Simulation summary

| formula | space group | functional | N2 dissociation TS energy from a machine-learning potential on structures it optimized [eV] | machine learning force field (MLFF) energy of nondissociative N2 adsorption at MLFF-relaxed geometries [eV] | dissociative adsorption energy of N2 with fragments on neighboring sites, relaxed and evaluated with a machine-learned potential [eV] |
|---|---|---|---|---|---|
| Li3Ca3Cu2P2(0001) surface | No. 160 | PET-MAD | 1.17 | -0.49 | -0.46 |
| Mo2C(1 1 1) surface | No. 60 | PET-MAD | -1.05 | -1.64 | -3.09 |